Crystal; Symmetry; Case; Theory; Remark; Surface energy [J/m2]
ordered W0.75Mo0.25 (100) surface; P4/nmm; 4.7 Å film; HSE06 hybrid DFT; doubtful: it includes the strain energy of another functional's geometry; 4.42
ordered In0.5Ga1.5NSb (010) surface; Cm; 3.8 Å film; r2SCAN+SOC; doubtful: it includes the strain energy of another functional's geometry; 0.21
Cu4As (110) surface; I4/m; 12.3 Å film; PET-MAD-S 1.6 (machine-learned potential); -; 1.51
BaPtZn (11-20) surface; P63/mmc; 8.8 Å film; DFT (PBEsol); -; 0.78
ordered Ba0.5Sr0.5PdP (11-20) surface; P-3m1; 4.1 Å film; r2SCAN+SOC; -; 0.89
scheelite-type CaMoO4; I41/a; (101) surface, 9.5 Å film; HISS; doubtful: it includes the strain energy of another functional's geometry; 0.59
ScZrRuIn; P4mm; (110) surface, 6.8 Å film; HISS; doubtful: it includes the strain energy of another functional's geometry; 1.77
Si5C3 (11-20) surface; P3m1; 7.9 Å film; DFT (PBEsol); -; 1.47